{"compound": "reaction SiH2Cl2* → SiH2Cl* + Cl* on Ru/Si-terminated CsCl-type RuSi(110) precovered with 14.4 Si per nm²", "system": "supercell area of 0.97 nm²", "method": "rev-vdW-DF2", "Si-Cl separation at the saddle point for the dissociating bond [Å]": 2.32, "ν‡ (magnitude of the imaginary frequency, fixed slab) [1/cm]": 123, "net charge on the adsorbate at the saddle point (Bader partitioning) [e]": -0.39, "ZPVE correction to the forward barrier height [eV]": -0.03}
{"compound": "SiHCl3* dissociation into SiHCl2* and Cl* on Si-terminated TaSi2(10-12) with 17.7 preadsorbed Ta atoms per nm²", "system": "supercell area of 1.53 nm²", "method": "rev-vdW-DF2", "remark": "the layer has a lower arrangement that the search missed; the saddle is mainly another motion than the bond's breaking; further bonds break past the saddle", "Si-Cl separation at the saddle point for the dissociating bond [Å]": 2.13, "ν‡ (magnitude of the imaginary frequency, fixed slab) [1/cm]": 97, "net charge on the adsorbate at the saddle point (Bader partitioning) [e]": -0.34, "ZPVE correction to the forward barrier height [eV]": -0.03}